We ran DFT (PBEsol) on Nb randomly substituted for Al in nickel monoaluminide in Pm$\bar{3}$m (defect site fraction 6.1/100 overall, 12% on Al sites, spin-polarized with FM initial guess) and found that its rough share of the projected density of states at the Fermi level (on Ni) is 76 %, its rough share of the projected density of states at the Fermi level (on Al) is 5 % and its rough share of the projected density of states at the Fermi level (on Nb) is 19 %. We ran DD-PBE0 on HSE06 geometries on a defect pair of Zr on the Hf site and Al on the Hf site in monoclinic hafnium(IV) oxide (charge 0, spin 1/2, about C1 symmetry, nucleus: O with 1 Al at 2.12 Å and 2 Hf at 2.29 Å, with the most spin) (remark: a lower, rearranged state exists) and found that its isotropic ¹⁷O hyperfine coupling a is -47.3 MHz, its axial ¹⁷O hyperfine coupling b (A∥ = a + 2b) is -127 MHz, its quadrupole coupling eQVzz/h of ¹⁷O is -14.2 MHz and its net spin on the atom (in its Voronoi cell) is 0.863 electrons. When the aqueous-phase attack of the H$_{2}$PO$_{4}$⁻ ion that cleaves the Si–N bond of Si(NHSiH$_{3}$)$_{2}$(NH$_{2}$)-NH$_{2}$ (a cluster representing silicon nitride) (with 3 extra explicit water molecules and 1 M etchant, via an associative route) is calculated with ωB97M-V/SMD//B3LYP-D4 (remark: this method missed its lab check), the Gibbs energy of the third transition state relative to the separated reactants (Si-N breaks, 25 °C) is -6.2 kJ/mol and the Gibbs energy of the product complex relative to the separated reactants (25 °C) is -50.1 kJ/mol. When the band of the Si-O stretch of OH bonded to Si (mixed with the motion of the slab's own bonds; one mode per cell) at the reacting site after the step O-HfCl3* + H2 → O-HfHCl2* + HCl (earlier: HfCl4 binds at O-H and loses Cl as HCl) on (101)-oriented alpha-cristobalite SiO$_{2}$ with 4.9 Q3 Si-OH surface sites per nm² (cell area 1.6 nm²) is calculated with rev-vdW-DF2 (remark: such values missed their lab check in r2SCAN+rVV10; the product may have lower forms), the harmonic wavenumber is 898 cm-1. When Si-terminated Mo$_{3}$Si(110) with one Mo atom 0.6 Å below the surface replaced by Rh is calculated with rev-vdW-DF2, the height of Rh above the clean surface's top atoms is -0.59 Å, the displacement of Rh from the lattice site is 0.21 Å, the distance from Rh to the nearest Si is 2.51 Å, the distance from Rh to the nearest Mo is 2.64 Å, the Bader charge of Rh is -0.55 e and the largest displacement of a host atom is 0.06 Å. We ran HSE06 on r2SCAN geometries on a Zn atom (bonded to 4 O; 3.38 Å from the defect) at interstitial H (charge -1; as H on metal; nearest metals Zn at 1.7 Å, Ga at 1.7 Å, Ga at 2.7 Å, Zn at 2.8 Å and Zn at 3.1 Å) in amorphous GaZnO_x (Ga/Zn = 1/2) (remark: such values missed their lab check; a learned potential made the glass; usually not the lowest form at this charge; the sign means little, as η is near 1) and found that its quadrupole coupling C_Q of ⁶⁷Zn is -15.0 MHz. We ran PBE0-D3(BJ)//ωB97X-D3(BJ) on the gas-phase ion-pair formation e⁻ + W(C2Me2)(CO)5 → W(CO)5⁻ + MeC≡CMe⁺ + e⁻ (C2Me2: 2-butyne) (remark: not checked against measurements) and found that its thermochemical threshold energy at 0 K is 8.23 eV. When Ta(CH$_{3}$)$_{3}$Cl$_{2}$* on TaSi$_{2}$(10$\bar{1}$2) (Si-terminated) with 17.7 Ta per nm² pre-adsorbed (surface cell area 1.53 nm²) is calculated with optB88-vdW//rev-vdW-DF2 (remark: the same calculation in rev-vdW-DF2 missed its lab check on clean surfaces; the surface itself rearranges; it may split as it lands; the layer has a lower arrangement that the search missed), the adsorption energy (negative if bound) is -5.05 eV and the change in adsorption energy from the clean surface (positive if weaker) is -3.96 eV. We ran r2SCAN meta-GGA on As at the Cu(111)/TiN(111) coincidence interface with N-terminated TiN (substitutional solute on the Cu sublattice at 0.8 Å from the interfacial plane, 0.66 nm² per solute, 4:3 supercell matching, rotation 30°, in-plane strain in TiN of -2.4% and -2.4%) (remark: not checked against measurements; an idealized interface, with no sites tried inside the TiN) and found that its segregation energy from a substitutional site in bulk Cu (negative if bound) is 0.71 eV. When the etch step (*Si)2SiH2 → the surface without it + SiH2(g) (SiH2 leaving; once the site has reacted with 1 H2) on Si$_{0.5}$Ge$_{0.5}$(100)(2×1) with two H per dimer (one on each atom) (Si site with initial bond lengths Si–H 1.49 and 1.49 Å, Si–Si 2.35 and 2.35 Å, cleavage of the 2.35 Å bond, 1.22 nm² surface cell) is calculated with r2SCAN+rVV10 (remark: its k-points omit Γ, so the gap may be too wide; one random arrangement of the alloy), the highest occupied level of the slab (before the step, relative to vacuum) is -5.07 eV, the lowest unoccupied level of the slab (before the step, relative to vacuum) is -3.31 eV, the highest occupied level of the slab (after the step, with any gaseous product gone, relative to vacuum) is -5.16 eV and the lowest unoccupied level of the slab (after the step, with any gaseous product gone, relative to vacuum) is -4.37 eV. When Si-doped BP (F-43m, 6.7×10²⁰ cm⁻³, 1.56% of B sites substituted) (periodic neutral impurities, r2SCAN lattice of the undoped host, spin-orbit coupling neglected) is calculated with HSE06 on r2SCAN geometries (remark: this method missed its lab check), the Fermi level above the valence band edge is 2.094 eV, the optical effective mass of the electrons is 0.374 m_e and the unscreened plasma energy is 1.57 eV. When an In atom (bonded to 5 O at 2.03 to 2.48 Å) in a-In–Ga–Zn–O with cation ratio In:Ga:Zn = 1:1:4 (pristine structure from quench run 6) is calculated with HSE06 on r2SCAN geometries (remark: such values missed their lab check, which had only other elements; a learned potential made the glass), the quadrupole coupling C_Q of ¹¹⁵In is -286 MHz. When self-trapped holes (a peroxide at charge +2) in amorphous Ga-Zn oxide (Ga:Zn = 2:1) (mean value for sites at the upper edge of the valence band) is calculated with HSE06 (relaxed in HSE06) (remark: a learned potential made the glass; not checked against measurements, and a related check on crystals missed), the transition level below conduction band (+2/0) is 2.43 eV, the transition level below conduction band (+2/+1) is 2.14 eV, the transition level below conduction band (+1/0) is 2.71 eV, the transition level above valence band (+2/0) is 0.70 eV, the transition level above valence band (+2/+1) is 0.99 eV and the transition level above valence band (+1/0) is 0.41 eV. When the reaction SiI3CH3* → SiI2CH3* + I* on Si/Ti-terminated C54-TiSi2(131) (axes a < b < c) is calculated with optB88-vdW//rev-vdW-DF2 (remark: not checked against measurements; an adsorbate has partly split), the reaction energy (each species adsorbed separately) is -1.24 eV. We ran HSE06 hybrid DFT on a near-interface O vacancy with incorporated Cl in the HfO$_{2}$/Si(001) stack (0.3 Å deep in a-HfO$_{2}$ from interface 1 (top (001) surface of Si)) (remark: one site in one model; the defect moves or rebonds away from this site) and found that its net spin moment (charge state +1) is 0.00 μB, its length of the Cl atom's shortest bond, to Si (charge state +1) is 2.164 Å and its intrinsic atomic orbital (IAO) charge of the Cl atom (charge state +1) is -0.23 e. When Ca diffusing by the vacancy mechanism in elemental tantalum in Im$\bar{3}$m (on the Ta sublattice, in a pair with one Ta vacancy) is calculated with optB86b-vdW on r2SCAN geometries (remark: not checked against measurements; may not be converged with the cell's size), the solute-vacancy binding energy (positive if they attract) is 1.07 eV.